Q: What does r2SCAN+rVV10 give for K2UAs2Se6 in P-1?
A: The shortest As–Se bond length is 2.45 Å, the shortest U–Se bond length is 2.83 Å and the shortest K–Se bond length is 3.25 Å.

Task: estimate the r²SCAN result for Ti5P3 in P63/mcm.
Answer: Bader volume averaged over Ti sites 10.9 Å³ and Bader volume averaged over P sites 20.4 Å³

Q: What does r²SCAN give for ZrTa14W in Cmmm?
A: The imaginary part of the interband dielectric function at 0.5 eV is 66, the imaginary part of the interband dielectric function at 0.75 eV is 21, the imaginary part of the interband dielectric function at 1 eV is 12, the imaginary part of the interband dielectric function at 1.25 eV is 9.6, the imaginary part of the interband dielectric function at 1.5 eV is 8.5 and the imaginary part of the interband dielectric function at 2 eV is 7.1.

Task: estimate the HSE06 result for C3H11MnNO8P2 in P-1.
Answer: calculated smallest direct gap 5.54 eV

Task: estimate the r²SCAN result for Mn3Al9Si in P63/mmc.
Answer: Vzz at the Mn nucleus 2.48 ×10²¹ V/m², electric field gradient asymmetry η at the manganese nucleus 0.70, modulus of the manganese nuclear quadrupole coupling e²Qq/h 19.8 MHz, highest-frequency Mn NQR line 5.50 MHz, Vzz at the Si nucleus -5.37 ×10²¹ V/m² and electric field gradient asymmetry η at the silicon nucleus 0.00

Q: What does r²SCAN give for Pd5SnBi in P4/mmm?
A: The bulk resistivity times mean free path along the axis where the product is largest is 20.6 ×10⁻¹⁶ Ω m².

Task: estimate the r2SCAN+rVV10 result for C6H8Cl2N4O8 in P21/c.
Answer: calculated smallest direct gap 4.33 eV

Q: What does r²SCAN give for TiPtGa in P63/mmc?
A: The average Bader charge of Ti is 1.39 e, the average Bader charge of Pt is -1.64 e and the average Bader charge of Ga is 0.25 e.

Task: estimate the HSE06 result for Sc3Ag3Sb4 in I-43d.
Answer: calculated smallest direct gap 1.00 eV, calculated band-gap energy (incl. SOC) 0.69 eV and calculated direct band gap with SOC 0.89 eV

Q: What does r²SCAN give for La2MgMnC in P4/mmm?
A: The shortest Mn–C bond length is 1.95 Å, the shortest La–C bond length is 2.76 Å and the shortest La–Mg bond length is 3.38 Å.

Task: estimate the r²SCAN result for Ru5Ga6 in Immm.
Answer: L* (CIELAB colour) 77, a* 4, CIE 1976 b* coordinate 11 and C*ab 12

Q: What does r2SCAN+rVV10 give for PaBrCl3 in C2/m?
A: The calculated band gap is 0.86 eV.